Simulation summary

Rh (space group Fm-3m), interstitial O at the coherent twin boundary on (111) by RPBE on r2SCAN geometries (remark: not checked against measurements) => segregation energy for the most stable site in the planar fault, with negative values meaning binding 0.007 eV
CdTe (space group F-43m), S on Te's site at the intrinsic stacking fault on (111), charge 0 by DFT-r2SCAN (remark: not checked against measurements) => ΔE_seg (site adjacent to the fault plane, nearest position, negative = segregation favored) -0.001 eV, segregation energy at the lowest-energy site near the fault (negative = bound) -0.002 eV, change in fault energy per 1% of sites, estimated for a dilute random solid solution -0.1 mJ/m²
cubic Pt (platinum) (space group Fm-3m), calcium on the platinum sublattice at the γus configuration for (111) slip by 1/6[11-2] by RPBE on r2SCAN geometries (remark: not checked against measurements) => ΔE_seg (site adjacent to the fault plane, nearest position, negative = segregation favored) -0.211 eV
Al (space group Fm-3m), Pb on Al's site at the intrinsic stacking fault on (111) by r2SCAN (VASP) (remark: not checked against measurements) => ΔE_seg (site adjacent to the fault plane, nearest position, negative = segregation favored) -0.121 eV
Ru (space group P63/mmc), Ti on Ru's site at the I1 stacking fault on (0001) by PBEsol on r2SCAN geometries (remark: not checked against measurements) => ΔE_seg (site adjacent to the fault plane, nearest position, negative = segregation favored) -0.157 eV
cubic Ir (iridium) (space group Fm-3m), substitutional W on the Ir site at the (111) intrinsic stacking fault by RPBE on r2SCAN geometries (remark: not checked against measurements) => ΔE_seg (site adjacent to the fault plane, nearest position, negative = segregation favored) -0.244 eV
GaN (space group P63mc), Y on Ga's site at the prismatic stacking fault on (11-20), with a shift of 1/2[1-101], charge 0 by PBEsol on r2SCAN geometries (remark: not checked against measurements) => ΔE_seg (site adjacent to the fault plane, nearest position, negative = segregation favored) -0.309 eV
cubic RhAl (rhodium aluminide) (space group Pm-3m), V substituting for Al at the (110) antiphase boundary, R = 1/2[1-11], after in-plane sliding away from the ideal structure by RPBE on r2SCAN geometries (remark: not checked against measurements; the guest's magnetic state differs between sites) => ΔE_seg (site adjacent to the fault plane, nearest position, negative = segregation favored) -0.478 eV
substitutional Ti on one Si site 2.7 Å below the Si-terminated IrSi(011) surface, b < a < c setting by BEEF-vdW on rescaled rev-vdW-DF2 geometries (remark: the same calculation in rev-vdW-DF2 missed its lab check on pure metals; reference state: a whole plane shifted sideways, so it may depend on the slab's size) => E_segr from a like site at 4.5 Å depth to this site (negative if exothermic) -0.50 eV
cubic AlAs (aluminum arsenide) (space group F-43m), helium interstitial at an intrinsic-type stacking fault with (111) fault plane, in the q = 0 charge state by PBEsol on r2SCAN geometries (remark: not checked against measurements) => segregation energy for the most stable site in the planar fault, with negative values meaning binding -0.163 eV
Mo (space group Im-3m), Ti on Mo's site at the top of the slip by 1/2[11-1] on (112) by RPBE on r2SCAN geometries (remark: not checked against measurements) => ΔE_seg (site adjacent to the fault plane, nearest position, negative = segregation favored) 0.117 eV, segregation energy at the lowest-energy site near the fault (negative = bound) 0.094 eV
cubic Ge (germanium) (space group Fd-3m), Al_Ge at the (111) CTB, in the q = -1 charge state by HSE06 on r2SCAN geometries (VASP) (remark: not checked against measurements) => ΔE_seg (site adjacent to the fault plane, nearest position, negative = segregation favored) 0.005 eV, segregation energy at the lowest-energy site near the fault (negative = bound) -0.002 eV
Hf_Ni defect 1.7 Å beneath the Ni/Si-terminated (111) surface of NiSi, unit cell with b < a < c, Hf leaves the site during geometry optimization by RPBE on rescaled rev-vdW-DF2 geometries (remark: the same calculation in rev-vdW-DF2 missed its lab check on pure metals; a host atom moved far off its site; reference state: metastable, as a structure with a displaced host atom lies lower) => E_segr from a like site at 4.0 Å depth to this site (negative if exothermic) -1.03 eV
substitutional N at a top-layer Al site of the Al-terminated NiAl(100) surface, N moves off-site on relaxation by rev-vdW-DF2 (remark: this method missed its lab check on pure metals; metastable, as the impurity lies over 1 eV lower away from the site; reference state: run without spin, though it may be magnetic) => E_segr from a like site at 5.7 Å depth to this site (negative if exothermic) -1.69 eV
W (space group Im-3m), Y on W's site at the top of the slip by 1/2[11-1] on (112) by PBEsol on r2SCAN geometries (remark: not checked against measurements) => ΔE_seg (site adjacent to the fault plane, nearest position, negative = segregation favored) -0.866 eV
tetragonal WSi2 (tungsten disilicide) (space group I4/mmm), sulfur on the silicon sublattice at the (110) stacking fault, one half-crystal displaced by 1/4[1-11] relative to the other by PBEsol on r2SCAN geometries (remark: not checked against measurements) => ΔE_seg (site adjacent to the fault plane, nearest position, negative = segregation favored) 0.366 eV, segregation energy at the lowest-energy site near the fault (negative = bound) 0.023 eV
hexagonal ZnO (zinc oxide) (space group P63mc), substitutional Cd solute on the Zn site at the (0001) deformation fault (I2), in the q = 0 charge state by PBEsol on r2SCAN geometries (remark: not checked against measurements) => ΔE_seg (site adjacent to the fault plane, nearest position, negative = segregation favored) -0.017 eV
Ta (space group Im-3m), Sn on Ta's site at the top of the slip by 1/2[1-11] on (110) by PBEsol on r2SCAN geometries (remark: not checked against measurements) => ΔE_seg (site adjacent to the fault plane, nearest position, negative = segregation favored) -0.060 eV
hexagonal AlN (aluminum nitride) (space group P63mc), Tl_Al at the (10-10) IDB* inversion domain boundary, in the q = 0 charge state by DFT-r2SCAN (remark: not checked against measurements) => ΔE_seg (site adjacent to the fault plane, nearest position, negative = segregation favored) 0.099 eV, segregation energy at the lowest-energy site near the fault (negative = bound) -0.011 eV
cubic SiC (silicon carbide) (space group F-43m), interstitial H at the (111) extrinsic stacking fault, in the q = +1 charge state by PBEsol on r2SCAN geometries (remark: not checked against measurements) => ΔE_seg (most stable site in or adjacent to the polar fault vs. the side where the guest is lower in energy, < 0 if bound) 0.033 eV
cubic RuAl (ruthenium aluminide) (space group Pm-3m), Ge substituting for Ru at the (112) antiphase boundary, R = 1/2[11-1], after in-plane sliding away from the ideal structure by PBEsol on r2SCAN geometries (remark: not checked against measurements; may be too low, as whole planes slid) => ΔE_seg (site adjacent to the fault plane, nearest position, negative = segregation favored) -0.855 eV
cubic InAs (indium arsenide) (space group F-43m), substitutional Sb on the As site at the (111) intrinsic stacking fault, in the q = 0 charge state by r2SCAN (VASP) (remark: not checked against measurements) => ΔE_seg (site adjacent to the fault plane, nearest position, negative = segregation favored) -0.007 eV
Ta in place of one Co atom 0.9 Å below the Co/Si-terminated CoSi(100) surface by RPBE on rescaled rev-vdW-DF2 geometries (remark: the same calculation in rev-vdW-DF2 missed its lab check on pure metals) => E_segr from a like site at 4.3 Å depth to this site (negative if exothermic) -1.51 eV
cubic GaAs (gallium arsenide) (space group F-43m), substitutional Sb on the Ga site at the (111) intrinsic stacking fault, in the q = 0 charge state by PBEsol on rescaled r2SCAN geometries (VASP) (remark: not checked against measurements) => ΔE_seg (site adjacent to the fault plane, nearest position, negative = segregation favored) -0.252 eV